beryllium mercury zinc selenide (BeHg2Zn2Se5) in I-4m2, tetragonal, [100] axis strained uniaxially by -1.2% by N12-SX -> theoretical minimum direct band gap 1.344 eV
calcium cadmium arsenide (Ca3Cd2As4) in C2/m, monoclinic, lattice fixed to that of Ca3Cd2P4 by PBEsol -> wavenumber of the lowest-lying optical phonon at the Brillouin zone centre (negative if imaginary) 67.44 cm^-1
aluminum gallium nitride (AlGa5N6) in R3, rhombohedral by GFN1-xTB (tight binding) -> elastic constant C44 41.61 GPa, Poisson's ratio (Voigt–Reuss–Hill average) 0.274, Vickers hardness (empirical model) 7.847 GPa, longitudinal wave velocity of the polycrystalline aggregate 5.805 km/s, shear sound speed (polycrystalline) 3.240 km/s, Debye temperature derived from elastic moduli 458.5 K
ordered Mg0.5Zn0.5Se0.5Te0.5 in R3m, rhombohedral by HSE06 -> theoretical energy gap 2.5 eV
cubic AlLiK2H6 by PBEsol (remark: without LO-TO splitting) -> maximum zone-center phonon frequency (no LO-TO splitting) 1476 cm^-1
Hf-Nb-Al compound Hf2NbAl in P4/mmm, tetragonal by MACE-MPA-0 (machine-learned potential) -> Hill shear modulus 56.82 GPa, Young's modulus (Voigt–Reuss–Hill average) 149.5 GPa, elastic constant C11 204.2 GPa, elastic constant C12 97.90 GPa, elastic constant C13 119.1 GPa, elastic constant C33 147.6 GPa
RbKLi2Te2 in P4mm by PBEsol (remark: doubtful) -> mh* (harmonic average over directions) 0.762 m_e
AuAgY2Sr2Se6 in Amm2, orthorhombic by PBEsol (remark: without LO-TO splitting) -> maximum zone-center phonon frequency (no LO-TO splitting) 191 cm^-1
francium molybdenum silver chloride (Fr2MoAgCl6) in Fm-3m, cubic, lattice fixed to that of Fr2MoAgBr6 by PBEsol -> maximum site-projected spin moment 2.219 Bohr magnetons
Er-Pd-Cu compound ErPdCu4 in F-43m, cubic by WC -> DOS near EF (about ±0.2 eV) 3.132 states/eV per atom, spin polarization near the Fermi level -88.43 %, maximum site-projected spin moment 2.553 Bohr magnetons
Co4PtNi in P6/mmm, at 9 GPa by r2SCAN -> net magnetic moment μ 1.5 μB per atom
MoTi2GeSi5 in C2, monoclinic by optB88-vdW -> E_form -0.3 eV/atom